PBEsol predicts that scandium impurity at the Σ5 (210)[001] symmetric tilt boundary in fcc copper (solute coverage 1.17 atoms/nm²) (remark: the same calculation in r2SCAN missed its lab check) has a segregation energy from its most stable site in bulk Cu (negative if bound) (most stable site) of -0.87 eV.